First-principles data

Calculations on strontium palladium telluride (SrPd$_{4}$Te$_{2}$) (P4$_{2}$/mnm, no. 136) with r2SCAN meta-GGA yield an average interband ε₂ between 800 and 2500 nm of 19.

With r2SCAN meta-GGA, we obtain for the Ru-Ir compound Ru$_{5}$Ir (Cm, no. 8) an average interband ε₂ between 800 and 2500 nm of 39.

Calculations on CaMnB4 (Cmmm) with r2SCAN meta-GGA yield an average interband ε₂ between 800 and 2500 nm of 15.

With r2SCAN meta-GGA, we obtain for the Zr-Au-Zn compound ZrAu$_{6}$Zn (C2/m, no. 12) an average interband ε₂ between 800 and 2500 nm of 42.

With r2SCAN meta-GGA, we obtain for the Sc-Zr compound ScZr$_{3}$ (Pmm2, no. 25) an average interband ε₂ between 800 and 2500 nm of 44.

With r2SCAN+rVV10, we obtain for lanthanum iridium platinum telluride (La$_{8}$Ir$_{3}$PtTe$_{4}$) (R-3m, no. 166) an average interband ε₂ between 800 and 2500 nm of 8.2.

With r2SCAN meta-GGA, we obtain for the V-Mo-Fe compound V$_{5}$MoFe$_{4}$ (P4/mmm, no. 123) an average interband ε₂ between 800 and 2500 nm of 37.

Calculations on TiNbGeC (P-6m2, no. 187) with r2SCAN meta-GGA yield an average interband ε₂ between 800 and 2500 nm of 31.

With r2SCAN+rVV10, we obtain for La3BiS2 (P-3m1) an average interband ε₂ between 800 and 2500 nm of 17.

Calculations on the Sr-Pd-Pt compound Sr$_{2}$PdPt$_{2}$ (C2/c, no. 15) with r2SCAN meta-GGA yield an average interband ε₂ between 800 and 2500 nm of 22.

Calculations on CaLaPdGe2 (C2/m) with r2SCAN meta-GGA yield an average interband ε₂ between 800 and 2500 nm of 22.

With r2SCAN meta-GGA, we obtain for the Ca-Ga-Al compound Ca$_{3}$Ga$_{2}$Al$_{3}$ (P6$_{3}$/mmc, no. 194) an average interband ε₂ between 800 and 2500 nm of 33.

With r2SCAN meta-GGA, we obtain for Mo2Ga (I4/mmm) an average interband ε₂ between 800 and 2500 nm of 17.

Calculations on the Pd-Cu-Bi compound Pd$_{9}$Cu$_{2}$Bi (P4/mmm, no. 123) with r2SCAN meta-GGA yield an average interband ε₂ between 800 and 2500 nm of 67.

With r2SCAN meta-GGA, we obtain for the Mg-Rh-Cu compound MgRhCu$_{2}$ (P4/mmm, no. 123) an average interband ε₂ between 800 and 2500 nm of 20.

Calculations on yttrium rhodium arsenide (YRhAs) (Pnma, no. 62) with r2SCAN meta-GGA yield an average interband ε₂ between 800 and 2500 nm of 17.

With r2SCAN meta-GGA, we obtain for the Pt-Au-Zn compound PtAu$_{6}$Zn$_{10}$ (P-31m, no. 162) an average interband ε₂ between 800 and 2500 nm of 56.

With r2SCAN meta-GGA, we obtain for the Ti-Rh-Cu compound Ti$_{4}$Rh$_{5}$Cu (P4/mmm, no. 123) an average interband ε₂ between 800 and 2500 nm of 33.

With r2SCAN meta-GGA, we obtain for Sc$_{6}$GeAs$_{2}$Te$_{3}$ (C2/m, no. 12) an average interband ε₂ between 800 and 2500 nm of 4.9.

Calculations on Sr2AgAl4Ge3 (P-4m2) with r2SCAN meta-GGA yield an average interband ε₂ between 800 and 2500 nm of 29.

Calculations on La6C2NS3 (C2/m) with r2SCAN meta-GGA yield an average interband ε₂ between 800 and 2500 nm of 2.2.

With r2SCAN meta-GGA, we obtain for the Sc-Pt-Sn compound Sc$_{3}$PtSn$_{3}$ (C2/m, no. 12) an average interband ε₂ between 800 and 2500 nm of 32.

With r2SCAN meta-GGA, we obtain for the Ba-La-Pd-Sn compound BaLaPd$_{2}$Sn$_{4}$ (Amm2, no. 38) an average interband ε₂ between 800 and 2500 nm of 22.

Calculations on the Cu-Au-Al compound Cu$_{2}$Au$_{7}$Al$_{2}$ (C2/m, no. 12) with r2SCAN meta-GGA yield an average interband ε₂ between 800 and 2500 nm of 42.